DFT results

We ran r2SCAN+rVV10 on the reaction OH* + MeSO3H → O3SMe* + H2O (MeSO3H = methanesulfonic acid) on methylated a-SiO2 representing SiOCH, with surface densities of 2.8 nm⁻² for Si-CH3 and 1.4 nm⁻² for OH (1.45 nm² supercell) (remark: one patch of a glass that a learned potential made; the slab may have a lower form) and found that its bond distance of the new Si-O bond in the final state is 1.66 Å.